Ta3B4 in Immm, r2SCAN structure, axes a < b < c
functional: r²SCAN + Boltzmann transport with a constant mean free path
remark: not checked against measurements
[ρ(B) − ρ(0)]/ρ(0) (orbital, B ⊥ J, mean of three axes, Bλ = 100 T nm): 1.7 %
[ρ(B) − ρ(0)]/ρ(0) (orbital, B ⊥ J, mean of three axes, Bλ = 1000 T nm): 39 %
orbital Δρ∥/ρ0 averaged over three axes at Bℓ = 100 T·nm: 0.92 %
orbital Δρ∥/ρ0 averaged over three axes at Bℓ = 1000 T·nm: 17 %

Lu3Ir in Pnma, geometry optimized at the r²SCAN level, axis convention c < a < b
functional: r²SCAN+SOC + Boltzmann transport with a constant mean free path
remark: not checked against measurements
[ρ(B) − ρ(0)]/ρ(0) (orbital, B ⊥ J, mean of three axes, Bλ = 100 T nm): 3.9 %
[ρ(B) − ρ(0)]/ρ(0) (orbital, B ⊥ J, mean of three axes, Bλ = 1000 T nm): 100 %
orbital Δρ∥/ρ0 averaged over three axes at Bℓ = 100 T·nm: 1.5 %
orbital Δρ∥/ρ0 averaged over three axes at Bℓ = 1000 T·nm: 23 %

Re2SbO6 in C2/c, structure optimized with r2SCAN, axes chosen so that a > c > b
functional: LAK + Boltzmann transport with a constant mean free path
remark: not checked against measurements
[ρ(B) − ρ(0)]/ρ(0) (orbital, B ⊥ J, mean of three axes, Bλ = 100 T nm): 1.3 %
[ρ(B) − ρ(0)]/ρ(0) (orbital, B ⊥ J, mean of three axes, Bλ = 1000 T nm): 42 %
orbital Δρ∥/ρ0 averaged over three axes at Bℓ = 100 T·nm: 0.57 %
orbital Δρ∥/ρ0 averaged over three axes at Bℓ = 1000 T·nm: 12 %

TiOsSi in Ima2, geometry optimized at the r²SCAN level, axis convention c < a < b
functional: LAK + Boltzmann transport with a constant mean free path
remark: not checked against measurements
[ρ(B) − ρ(0)]/ρ(0) (orbital, B ⊥ J, mean of three axes, Bλ = 100 T nm): 1.9 %
[ρ(B) − ρ(0)]/ρ(0) (orbital, B ⊥ J, mean of three axes, Bλ = 1000 T nm): 53 %
orbital Δρ∥/ρ0 averaged over three axes at Bℓ = 100 T·nm: 0.58 %
orbital Δρ∥/ρ0 averaged over three axes at Bℓ = 1000 T·nm: 12 %

rock-salt LaSb in Fm-3m, r2SCAN structure
functional: r²SCAN+SOC + Boltzmann transport with a constant mean free path
remark: not checked against measurements; without dispersion, so weakly bound layers or chains may lie too far apart; its Fermi surface is small, so slight doping could change this greatly
[ρ(B) − ρ(0)]/ρ(0) (orbital, B ⊥ J, mean of three axes, Bλ = 100 T nm): 3.8 %
[ρ(B) − ρ(0)]/ρ(0) (orbital, B ⊥ J, mean of three axes, Bλ = 1000 T nm): 170 %
orbital Δρ∥/ρ0 averaged over three axes at Bℓ = 100 T·nm: 0.14 %
orbital Δρ∥/ρ0 averaged over three axes at Bℓ = 1000 T·nm: 1.4 %

HfIr3 in Pm-3m, r2SCAN structure
functional: r²SCAN+SOC + Boltzmann transport with a constant mean free path
remark: not checked against measurements
[ρ(B) − ρ(0)]/ρ(0) (orbital, B ⊥ J, mean of three axes, Bλ = 100 T nm): 0.62 %
[ρ(B) − ρ(0)]/ρ(0) (orbital, B ⊥ J, mean of three axes, Bλ = 1000 T nm): 27 %
orbital Δρ∥/ρ0 averaged over three axes at Bℓ = 100 T·nm: 0.25 %
orbital Δρ∥/ρ0 averaged over three axes at Bℓ = 1000 T·nm: 6.0 %

C40 VSi2, r2SCAN-optimized geometry
functional: LAK + Boltzmann transport with a constant mean free path
remark: not checked against measurements
[ρ(B) − ρ(0)]/ρ(0) (orbital, B ⊥ J, mean of three axes, Bλ = 100 T nm): 0.80 %
[ρ(B) − ρ(0)]/ρ(0) (orbital, B ⊥ J, mean of three axes, Bλ = 1000 T nm): 30 %
orbital Δρ∥/ρ0 averaged over three axes at Bℓ = 100 T·nm: 0.44 %
orbital Δρ∥/ρ0 averaged over three axes at Bℓ = 1000 T·nm: 18 %

YCoSi2 in Cmcm, geometry optimized at the r²SCAN level, axis convention c < a < b
functional: r²SCAN+SOC + Boltzmann transport with a constant mean free path
remark: not checked against measurements
[ρ(B) − ρ(0)]/ρ(0) (orbital, B ⊥ J, mean of three axes, Bλ = 100 T nm): 1.1 %
[ρ(B) − ρ(0)]/ρ(0) (orbital, B ⊥ J, mean of three axes, Bλ = 1000 T nm): 36 %
orbital Δρ∥/ρ0 averaged over three axes at Bℓ = 100 T·nm: 0.51 %
orbital Δρ∥/ρ0 averaged over three axes at Bℓ = 1000 T·nm: 14 %

Hf2Co in Fd-3m, r2SCAN-optimized geometry
functional: r²SCAN+SOC + Boltzmann transport with a constant mean free path
remark: not checked against measurements
[ρ(B) − ρ(0)]/ρ(0) (orbital, B ⊥ J, mean of three axes, Bλ = 100 T nm): 1.9 %
[ρ(B) − ρ(0)]/ρ(0) (orbital, B ⊥ J, mean of three axes, Bλ = 1000 T nm): 47 %
orbital Δρ∥/ρ0 averaged over three axes at Bℓ = 100 T·nm: 0.39 %
orbital Δρ∥/ρ0 averaged over three axes at Bℓ = 1000 T·nm: 4.0 %

Hf5NiSb3 in P63/mcm, r2SCAN structure
functional: r²SCAN+SOC + Boltzmann transport with a constant mean free path
remark: not checked against measurements
[ρ(B) − ρ(0)]/ρ(0) (orbital, B ⊥ J, mean of three axes, Bλ = 100 T nm): 3.3 %
[ρ(B) − ρ(0)]/ρ(0) (orbital, B ⊥ J, mean of three axes, Bλ = 1000 T nm): 89 %
orbital Δρ∥/ρ0 averaged over three axes at Bℓ = 100 T·nm: 1.4 %
orbital Δρ∥/ρ0 averaged over three axes at Bℓ = 1000 T·nm: 24 %

Zr2Si in I4/mcm, r2SCAN-optimized geometry
functional: PBEsol + Boltzmann transport with a constant mean free path
remark: not checked against measurements
[ρ(B) − ρ(0)]/ρ(0) (orbital, B ⊥ J, mean of three axes, Bλ = 100 T nm): 2.0 %
[ρ(B) − ρ(0)]/ρ(0) (orbital, B ⊥ J, mean of three axes, Bλ = 1000 T nm): 62 %
orbital Δρ∥/ρ0 averaged over three axes at Bℓ = 100 T·nm: 0.84 %
orbital Δρ∥/ρ0 averaged over three axes at Bℓ = 1000 T·nm: 12 %

CaPdSn2 in Cmcm, geometry optimized at the r²SCAN level, axis convention a < c < b
functional: r²SCAN + Boltzmann transport with a constant mean free path
remark: not checked against measurements
[ρ(B) − ρ(0)]/ρ(0) (orbital, B ⊥ J, mean of three axes, Bλ = 100 T nm): 1.8 %
[ρ(B) − ρ(0)]/ρ(0) (orbital, B ⊥ J, mean of three axes, Bλ = 1000 T nm): 37 %
orbital Δρ∥/ρ0 averaged over three axes at Bℓ = 100 T·nm: 0.68 %
orbital Δρ∥/ρ0 averaged over three axes at Bℓ = 1000 T·nm: 15 %

D019 MgCd3 in P63/mmc, r2SCAN-optimized geometry
functional: LAK + Boltzmann transport with a constant mean free path
remark: not checked against measurements
[ρ(B) − ρ(0)]/ρ(0) (orbital, B ⊥ J, mean of three axes, Bλ = 100 T nm): 5.2 %
[ρ(B) − ρ(0)]/ρ(0) (orbital, B ⊥ J, mean of three axes, Bλ = 1000 T nm): 100 %
orbital Δρ∥/ρ0 averaged over three axes at Bℓ = 100 T·nm: 2.8 %
orbital Δρ∥/ρ0 averaged over three axes at Bℓ = 1000 T·nm: 36 %

B2 LaAg, r2SCAN-optimized geometry
functional: r²SCAN+SOC + Boltzmann transport with a constant mean free path
remark: not checked against measurements; the lattice has imaginary phonons at 295 K in one or more functionals
[ρ(B) − ρ(0)]/ρ(0) (orbital, B ⊥ J, mean of three axes, Bλ = 100 T nm): 0.30 %
[ρ(B) − ρ(0)]/ρ(0) (orbital, B ⊥ J, mean of three axes, Bλ = 1000 T nm): 17 %
orbital Δρ∥/ρ0 averaged over three axes at Bℓ = 100 T·nm: 0.073 %
orbital Δρ∥/ρ0 averaged over three axes at Bℓ = 1000 T·nm: 2.8 %

Ba2Pd5Ge4 in Cmce, geometry optimized at the r²SCAN level, axis convention c < a < b
functional: r²SCAN + Boltzmann transport with a constant mean free path
remark: not checked against measurements
[ρ(B) − ρ(0)]/ρ(0) (orbital, B ⊥ J, mean of three axes, Bλ = 100 T nm): 3.7 %
[ρ(B) − ρ(0)]/ρ(0) (orbital, B ⊥ J, mean of three axes, Bλ = 1000 T nm): 67 %
orbital Δρ∥/ρ0 averaged over three axes at Bℓ = 100 T·nm: 1.4 %
orbital Δρ∥/ρ0 averaged over three axes at Bℓ = 1000 T·nm: 18 %

cubic NiAs2, r2SCAN-optimized geometry
functional: HSE06 + Boltzmann transport with a constant mean free path
remark: not checked against measurements
[ρ(B) − ρ(0)]/ρ(0) (orbital, B ⊥ J, mean of three axes, Bλ = 100 T nm): 2.7 %
[ρ(B) − ρ(0)]/ρ(0) (orbital, B ⊥ J, mean of three axes, Bλ = 1000 T nm): 120 %
orbital Δρ∥/ρ0 averaged over three axes at Bℓ = 100 T·nm: 0.44 %
orbital Δρ∥/ρ0 averaged over three axes at Bℓ = 1000 T·nm: 5.3 %

Lu6Ni2Ga in Immm, crystal structure from r²SCAN, cell edges a, b, c in order of increasing length
functional: LAK + Boltzmann transport with a constant mean free path
remark: not checked against measurements
[ρ(B) − ρ(0)]/ρ(0) (orbital, B ⊥ J, mean of three axes, Bλ = 100 T nm): 4.4 %
[ρ(B) − ρ(0)]/ρ(0) (orbital, B ⊥ J, mean of three axes, Bλ = 1000 T nm): 110 %
orbital Δρ∥/ρ0 averaged over three axes at Bℓ = 100 T·nm: 2.2 %
orbital Δρ∥/ρ0 averaged over three axes at Bℓ = 1000 T·nm: 33 %

Ba in Cmcm, geometry optimized at the r²SCAN level, axis convention a < c < b
functional: LAK + Boltzmann transport with a constant mean free path
remark: not checked against measurements; the structure isn't fully relaxed; the lattice has imaginary phonons at 295 K in one or more functionals
[ρ(B) − ρ(0)]/ρ(0) (orbital, B ⊥ J, mean of three axes, Bλ = 100 T nm): 2.3 %
[ρ(B) − ρ(0)]/ρ(0) (orbital, B ⊥ J, mean of three axes, Bλ = 1000 T nm): 74 %
orbital Δρ∥/ρ0 averaged over three axes at Bℓ = 100 T·nm: 0.53 %
orbital Δρ∥/ρ0 averaged over three axes at Bℓ = 1000 T·nm: 10 %

Lu2Pd2Pb in P4/mbm, r2SCAN structure
functional: r²SCAN+SOC + Boltzmann transport with a constant mean free path
remark: not checked against measurements
[ρ(B) − ρ(0)]/ρ(0) (orbital, B ⊥ J, mean of three axes, Bλ = 100 T nm): 1.7 %
[ρ(B) − ρ(0)]/ρ(0) (orbital, B ⊥ J, mean of three axes, Bλ = 1000 T nm): 42 %
orbital Δρ∥/ρ0 averaged over three axes at Bℓ = 100 T·nm: 0.52 %
orbital Δρ∥/ρ0 averaged over three axes at Bℓ = 1000 T·nm: 9.1 %

famatinite-type Cu3AsSe4, r2SCAN-optimized geometry
functional: HSE06 + Boltzmann transport with a constant mean free path
remark: not checked against measurements; its Fermi surface is small, so slight doping could change this greatly
[ρ(B) − ρ(0)]/ρ(0) (orbital, B ⊥ J, mean of three axes, Bλ = 100 T nm): 5.9 %
[ρ(B) − ρ(0)]/ρ(0) (orbital, B ⊥ J, mean of three axes, Bλ = 1000 T nm): 220 %
orbital Δρ∥/ρ0 averaged over three axes at Bℓ = 100 T·nm: 3.4 %
orbital Δρ∥/ρ0 averaged over three axes at Bℓ = 1000 T·nm: 25 %

LuNiGa2 in Cmcm, geometry optimized at the r²SCAN level, axis convention a < c < b
functional: r²SCAN+SOC + Boltzmann transport with a constant mean free path
remark: not checked against measurements
[ρ(B) − ρ(0)]/ρ(0) (orbital, B ⊥ J, mean of three axes, Bλ = 100 T nm): 1.4 %
[ρ(B) − ρ(0)]/ρ(0) (orbital, B ⊥ J, mean of three axes, Bλ = 1000 T nm): 29 %
orbital Δρ∥/ρ0 averaged over three axes at Bℓ = 100 T·nm: 0.32 %
orbital Δρ∥/ρ0 averaged over three axes at Bℓ = 1000 T·nm: 8.2 %

hcp Cd in P63/mmc, r2SCAN-optimized geometry
functional: r²SCAN+SOC + Boltzmann transport with a constant mean free path
remark: not checked against measurements
[ρ(B) − ρ(0)]/ρ(0) (orbital, B ⊥ J, mean of three axes, Bλ = 100 T nm): 1.8 %
[ρ(B) − ρ(0)]/ρ(0) (orbital, B ⊥ J, mean of three axes, Bλ = 1000 T nm): 36 %
orbital Δρ∥/ρ0 averaged over three axes at Bℓ = 100 T·nm: 0.46 %
orbital Δρ∥/ρ0 averaged over three axes at Bℓ = 1000 T·nm: 10 %

Y5S7 in C2/m, structure optimized with r2SCAN, axes chosen so that a > c > b
functional: r²SCAN + Boltzmann transport with a constant mean free path
remark: not checked against measurements
[ρ(B) − ρ(0)]/ρ(0) (orbital, B ⊥ J, mean of three axes, Bλ = 100 T nm): 0.86 %
[ρ(B) − ρ(0)]/ρ(0) (orbital, B ⊥ J, mean of three axes, Bλ = 1000 T nm): 45 %
orbital Δρ∥/ρ0 averaged over three axes at Bℓ = 100 T·nm: 0.18 %
orbital Δρ∥/ρ0 averaged over three axes at Bℓ = 1000 T·nm: 7.5 %

orthorhombic ZrRuP, r2SCAN-relaxed structure, b < a < c
functional: LAK + Boltzmann transport with a constant mean free path
remark: not checked against measurements
[ρ(B) − ρ(0)]/ρ(0) (orbital, B ⊥ J, mean of three axes, Bλ = 100 T nm): 0.73 %
[ρ(B) − ρ(0)]/ρ(0) (orbital, B ⊥ J, mean of three axes, Bλ = 1000 T nm): 30 %
orbital Δρ∥/ρ0 averaged over three axes at Bℓ = 100 T·nm: 0.49 %
orbital Δρ∥/ρ0 averaged over three axes at Bℓ = 1000 T·nm: 18 %

RhBi2 in P21/c, r2SCAN-relaxed structure, b < a < c
functional: HSE06 + Boltzmann transport with a constant mean free path
remark: not checked against measurements
[ρ(B) − ρ(0)]/ρ(0) (orbital, B ⊥ J, mean of three axes, Bλ = 100 T nm): 2.6 %
[ρ(B) − ρ(0)]/ρ(0) (orbital, B ⊥ J, mean of three axes, Bλ = 1000 T nm): 130 %
orbital Δρ∥/ρ0 averaged over three axes at Bℓ = 100 T·nm: 0.83 %
orbital Δρ∥/ρ0 averaged over three axes at Bℓ = 1000 T·nm: 16 %

YPb3 in Pm-3m, r2SCAN-optimized geometry
functional: r²SCAN+SOC + Boltzmann transport with a constant mean free path
remark: not checked against measurements
[ρ(B) − ρ(0)]/ρ(0) (orbital, B ⊥ J, mean of three axes, Bλ = 100 T nm): 1.5 %
[ρ(B) − ρ(0)]/ρ(0) (orbital, B ⊥ J, mean of three axes, Bλ = 1000 T nm): 31 %
orbital Δρ∥/ρ0 averaged over three axes at Bℓ = 100 T·nm: 1.3 %
orbital Δρ∥/ρ0 averaged over three axes at Bℓ = 1000 T·nm: 23 %

L12 ScGa3 in Pm-3m, r2SCAN structure
functional: HSE06 + Boltzmann transport with a constant mean free path
remark: not checked against measurements
[ρ(B) − ρ(0)]/ρ(0) (orbital, B ⊥ J, mean of three axes, Bλ = 100 T nm): 1.2 %
[ρ(B) − ρ(0)]/ρ(0) (orbital, B ⊥ J, mean of three axes, Bλ = 1000 T nm): 31 %
orbital Δρ∥/ρ0 averaged over three axes at Bℓ = 100 T·nm: 0.93 %
orbital Δρ∥/ρ0 averaged over three axes at Bℓ = 1000 T·nm: 18 %

Ni5Ga3Sn2 in Cmcm, geometry optimized at the r²SCAN level, axis convention a < c < b
functional: r²SCAN + Boltzmann transport with a constant mean free path
remark: not checked against measurements
[ρ(B) − ρ(0)]/ρ(0) (orbital, B ⊥ J, mean of three axes, Bλ = 100 T nm): 3.0 %
[ρ(B) − ρ(0)]/ρ(0) (orbital, B ⊥ J, mean of three axes, Bλ = 1000 T nm): 59 %
orbital Δρ∥/ρ0 averaged over three axes at Bℓ = 100 T·nm: 1.7 %
orbital Δρ∥/ρ0 averaged over three axes at Bℓ = 1000 T·nm: 23 %

AlB2 in P6/mmm, r2SCAN structure
functional: LAK + Boltzmann transport with a constant mean free path
remark: not checked against measurements
[ρ(B) − ρ(0)]/ρ(0) (orbital, B ⊥ J, mean of three axes, Bλ = 100 T nm): 0.20 %
[ρ(B) − ρ(0)]/ρ(0) (orbital, B ⊥ J, mean of three axes, Bλ = 1000 T nm): 7.8 %
orbital Δρ∥/ρ0 averaged over three axes at Bℓ = 100 T·nm: 0.050 %
orbital Δρ∥/ρ0 averaged over three axes at Bℓ = 1000 T·nm: 2.5 %

Heusler Ni2HfAl in Fm-3m, r2SCAN structure
functional: r²SCAN + Boltzmann transport with a constant mean free path
remark: not checked against measurements
[ρ(B) − ρ(0)]/ρ(0) (orbital, B ⊥ J, mean of three axes, Bλ = 100 T nm): 1.2 %
[ρ(B) − ρ(0)]/ρ(0) (orbital, B ⊥ J, mean of three axes, Bλ = 1000 T nm): 38 %
orbital Δρ∥/ρ0 averaged over three axes at Bℓ = 100 T·nm: 0.67 %
orbital Δρ∥/ρ0 averaged over three axes at Bℓ = 1000 T·nm: 10 %

Mg3Au in P63cm, r2SCAN-optimized geometry
functional: r²SCAN+SOC + Boltzmann transport with a constant mean free path
remark: not checked against measurements
[ρ(B) − ρ(0)]/ρ(0) (orbital, B ⊥ J, mean of three axes, Bλ = 100 T nm): 7.8 %
[ρ(B) − ρ(0)]/ρ(0) (orbital, B ⊥ J, mean of three axes, Bλ = 1000 T nm): 100 %
orbital Δρ∥/ρ0 averaged over three axes at Bℓ = 100 T·nm: 4.3 %
orbital Δρ∥/ρ0 averaged over three axes at Bℓ = 1000 T·nm: 36 %

NbRu in P4/mmm, r2SCAN-optimized geometry
functional: PBEsol + Boltzmann transport with a constant mean free path
remark: not checked against measurements; the lattice has imaginary phonons at 295 K in one or more functionals
[ρ(B) − ρ(0)]/ρ(0) (orbital, B ⊥ J, mean of three axes, Bλ = 100 T nm): 0.52 %
[ρ(B) − ρ(0)]/ρ(0) (orbital, B ⊥ J, mean of three axes, Bλ = 1000 T nm): 20 %
orbital Δρ∥/ρ0 averaged over three axes at Bℓ = 100 T·nm: 0.27 %
orbital Δρ∥/ρ0 averaged over three axes at Bℓ = 1000 T·nm: 7.7 %